Calculated properties

Calculations on KMn₂Cr₃Te₈ (space group C2/m) with r2SCAN+rVV10 yield a Mn quadrupolar coupling constant C_Q (absolute value) of 11.0 MHz and a frequency of the uppermost Mn NQR line of 3.23 MHz.
Calculations on Y3Ni4Cu2 (space group C2/m) with r2SCAN yield an elastic stiffness C46 of 14.7 GPa.
Calculations on Tl4Ta2S11 (space group P-1) with r2SCAN+rVV10 shifted to the HSE06 gap yield a refractive index at 39° from [001] at a wavelength of 589 nm of 3.01, a refractive index n at 42° from [010] (λ = 589 nm) of 3.08 and a refractive index at 589 nm in a direction 28° from the a axis of 3.10.
Calculations on LaCo₄Ga₆ (space group P6̄m2) with r2SCAN yield a bare plasma frequency ω_pl of 1.81 eV, a Fermi-surface rms average of v_F of 1.77 ×10⁵ m/s, a bulk resistivity × electron mean free path of 29.3 ×10⁻¹⁶ Ω m², a smallest principal plasma frequency of 1.81 eV, a maximum plasma frequency of 1.82 eV and a ρλ along the most favorable axis of 28.9 ×10⁻¹⁶ Ω m².